DFT results

[the learned potential PET-OMATPES, at its own relaxed structure and not DFT's] MnAl2 in C2/c: volume V after geometry optimisation with a machine-learned force field = 14.06 Å3/atom, formation energy ΔE_f with structures relaxed and evaluated by a machine-learned interatomic potential = -0.244 eV atom⁻¹, energy relative to competing phases from a machine-learning potential at its own optimized geometries = 47 meV per atom
[the learned potential PET-MAD, at its own relaxed structure and not DFT's] LaO₂ in #12: volume V after geometry optimisation with a machine-learned force field = 16.13 Å3/atom, formation energy ΔE_f with structures relaxed and evaluated by a machine-learned interatomic potential = -3.048 eV atom⁻¹, energy relative to competing phases from a machine-learning potential at its own optimized geometries = 116 meV per atom